Calculations on the ligand-exchange pathway from NbCl₅ + Ga(CH₃)₃ to Nb(CH₃)Cl₄ + Ga(CH₃)₂Cl in the gas phase with ωB97X-D3(BJ) yield a R_Nb–Cl (reacting bond in reactant 1) of 2.30 Å, a Mayer bond order in reactant 1 of the Nb–Cl bond involved in the reaction of 1.13, a Hirshfeld partial charge on the Nb atom of the first reactant of 0.74 e, a bond distance d(Ga–C) (reactant 2, reacting bond) of 1.97 Å, a second-reactant Mayer bond order for the Ga–C bond that undergoes reaction of 1.03 and a Hirshfeld partial charge on the Ga atom of the second reactant of 0.52 e.